- TaIr3Al2 [P4/mmm]: r2SCAN (remark: metallic, and in good metals electrons carry most of the heat) Wiedemann–Franz estimate of κe at room temperature 130 W/mK, ratio of bulk to shear moduli (K/G) 1.81, speed of longitudinal sound waves 5.44 km s⁻¹, transverse speed of sound 3.06 km s⁻¹, mean acoustic wave velocity 3.41 km s⁻¹, Debye temperature 419 K, minimum lattice contribution to the thermal conductivity 1.1 W/mK
- As1 Hf2 P1 [P63/mmc]: r2SCAN (remark: metallic, and in good metals electrons carry most of the heat) Wiedemann–Franz estimate of κe at room temperature 29 W/mK, ratio of bulk to shear moduli (K/G) 1.68, speed of longitudinal sound waves 5.03 km s⁻¹, transverse speed of sound 2.90 km s⁻¹, mean acoustic wave velocity 3.22 km s⁻¹, Debye temperature 361 K, minimum lattice contribution to the thermal conductivity 0.85 W/mK
- BaCd2 [Imma]: r2SCAN (remark: metallic, and in good metals electrons carry most of the heat) Wiedemann–Franz estimate of κe at room temperature 9.6 W/mK, ratio of bulk to shear moduli (K/G) 4.29, speed of longitudinal sound waves 2.50 km s⁻¹, transverse speed of sound 1.05 km s⁻¹, mean acoustic wave velocity 1.19 km s⁻¹, Debye temperature 112 K, minimum lattice contribution to the thermal conductivity 0.25 W/mK
- C2 O1 Zr3 [C2/m]: r2SCAN (remark: metallic, and in good metals electrons carry most of the heat) Wiedemann–Franz estimate of κe at room temperature 42 W/mK, ratio of bulk to shear moduli (K/G) 1.45, speed of longitudinal sound waves 7.89 km s⁻¹, transverse speed of sound 4.73 km s⁻¹, mean acoustic wave velocity 5.24 km s⁻¹, Debye temperature 667 K, minimum lattice contribution to the thermal conductivity 1.8 W/mK
- W3Rh5 [Amm2]: r2SCAN (remark: metallic, and in good metals electrons carry most of the heat) Wiedemann–Franz estimate of κe at room temperature 25 W/mK, ratio of bulk to shear moduli (K/G) 1.99, speed of longitudinal sound waves 5.80 km s⁻¹, transverse speed of sound 3.18 km s⁻¹, mean acoustic wave velocity 3.55 km s⁻¹, Debye temperature 435 K, minimum lattice contribution to the thermal conductivity 1.1 W/mK
- Mo1 Ru3 [Pmmn]: r2SCAN (remark: metallic, and in good metals electrons carry most of the heat) Wiedemann–Franz estimate of κe at room temperature 33 W/mK, ratio of bulk to shear moduli (K/G) 1.87, speed of longitudinal sound waves 6.80 km s⁻¹, transverse speed of sound 3.80 km s⁻¹, mean acoustic wave velocity 4.23 km s⁻¹, Debye temperature 523 K, minimum lattice contribution to the thermal conductivity 1.4 W/mK
- N4 Sc3 Ta1 [Cmmm]: r2SCAN (remark: metallic, and in good metals electrons carry most of the heat) κe at room temperature (Wiedemann–Franz, PBEsol) 47 W/mK, ratio of bulk to shear moduli (K/G) 1.32, speed of longitudinal sound waves 8.43 km s⁻¹, transverse speed of sound 5.18 km s⁻¹, mean acoustic wave velocity 5.71 km s⁻¹, Debye temperature 765 K, minimum lattice contribution to the thermal conductivity 2.1 W/mK
- Pd2 Sn1 [Pnma]: r2SCAN (remark: metallic, and in good metals electrons carry most of the heat) Wiedemann–Franz estimate of κe at room temperature 38 W/mK, ratio of bulk to shear moduli (K/G) 6.51, speed of longitudinal sound waves 3.98 km s⁻¹, transverse speed of sound 1.42 km s⁻¹, mean acoustic wave velocity 1.61 km s⁻¹, Debye temperature 187 K, minimum lattice contribution to the thermal conductivity 0.58 W/mK
- Pd7Cu [Fm-3m]: r2SCAN (remark: metallic, and in good metals electrons carry most of the heat) Wiedemann–Franz estimate of κe at room temperature 76 W/mK, ratio of bulk to shear moduli (K/G) 3.11, speed of longitudinal sound waves 4.72 km s⁻¹, transverse speed of sound 2.24 km s⁻¹, mean acoustic wave velocity 2.52 km s⁻¹, Debye temperature 307 K, minimum lattice contribution to the thermal conductivity 0.86 W/mK
- Ho2Mo2C3 [C2/m]: r2SCAN (remark: metallic, and in good metals electrons carry most of the heat) Wiedemann–Franz estimate of κe at room temperature 11 W/mK, ratio of bulk to shear moduli (K/G) 1.98, speed of longitudinal sound waves 5.62 km s⁻¹, transverse speed of sound 3.09 km s⁻¹, mean acoustic wave velocity 3.44 km s⁻¹, Debye temperature 419 K, minimum lattice contribution to the thermal conductivity 1.1 W/mK
- cobalt digermanide (CoGe2) [Pnnm]: r2SCAN (remark: metallic, and in good metals electrons carry most of the heat) Wiedemann–Franz estimate of κe at room temperature 25 W/mK, ratio of bulk to shear moduli (K/G) 1.81, speed of longitudinal sound waves 5.10 km s⁻¹, transverse speed of sound 2.88 km s⁻¹, mean acoustic wave velocity 3.20 km s⁻¹, Debye temperature 383 K, minimum lattice contribution to the thermal conductivity 0.98 W/mK
- Al1 Ca1 Mg1 Zn2 [I-4m2]: r2SCAN (remark: metallic, and in good metals electrons carry most of the heat) Wiedemann–Franz estimate of κe at room temperature 70 W/mK, ratio of bulk to shear moduli (K/G) 2.08, speed of longitudinal sound waves 5.00 km s⁻¹, transverse speed of sound 2.70 km s⁻¹, mean acoustic wave velocity 3.02 km s⁻¹, Debye temperature 328 K, minimum lattice contribution to the thermal conductivity 0.77 W/mK